DFT results

Q: What does PBEsol give for the K2CdSnS4 (001) surface in I-42m, #121 (13.4 Å thick film)?
A: The ionisation energy is 5.94 eV.

Task: estimate the HSEsol result for the Cs2TeCl4Br2 (100) surface in I4/mmm, #139 (15.1 Å thick film).
Answer: ionisation energy 6.78 eV

Task: estimate the PBEsol result for Ag substituting for Mg in MgSc3Ru2 in P4/mmm (25% Ag).
Answer: electronic density of states near the Fermi level (within about 0.4 eV) 0.550 states/eV per atom

Task: estimate the r2SCAN+SOC result for Zr3Zn3N in Fd-3m, #227.
Answer: electronic density of states near the Fermi level (within about 0.4 eV) 0.606 states/eV per atom

Task: estimate the r2SCAN+SOC result for Sr_Ag in α′-Ag3In in Pm-3m, #221 (1/24 substitution).
Answer: electronic density of states near the Fermi level (within about 0.4 eV) 0.326 states/eV per atom

Task: estimate the HSE06 result for the TaPd6Cu5 (010) surface in Cmmm, #65 (11.8 Å thick film).
Answer: calculated bandgap 0.00 eV

Q: What does DD-r2SCANH give for Va_S⁰ (site 3 of 5) in Mg2Cd4S5Se in Cm, #8 (36-site supercell)?
A: The calculated widest band gap in the vicinity of the Fermi level is 3.475 eV and the calculated ε(lowest unoccupied) − ε(highest occupied) is 3.475 eV.

Task: estimate the r2SCAN result for Va_Pd⁰ (site 1 of 3) in Y2Pd4ZnSi3 in P-4m2, #115 (30-atom cell, chemical potentials of the pure elements).
Answer: formation enthalpy 2.18 eV

Q: What does HSE06 give for the Ru4Rh3Ni (11-20) surface in P-6m2, #187 (5.4 Å thick film) (remark: doubtful: it includes the strain energy of another functional's geometry)?
A: The surface energy γ is 2.62 J m⁻².

Q: What does PBEsol give for the Mn5Si (110) surface in P4/mmm, #123 (5.8 Å thick film) (remark: doubtful)?
A: The E_vac − EF is 4.79 eV.

Task: estimate the LDA result for Ga_P⁰ (site 1 of 2) in ordered GaP0.25As0.375Sb0.375 in Pm, #6 (32-site supercell).
Answer: calculated ε(lowest unoccupied) − ε(highest occupied) 0.000 eV

Task: estimate the PBEsol+DMFT result for Va_Mn⁰ in MnCoB2 in Pmc2_1, #26 (32-site supercell).
Answer: largest persistent d-electron local moment in the paramagnet 1.147 μ_B and max. d-shell μ_inst 2.207 μ_B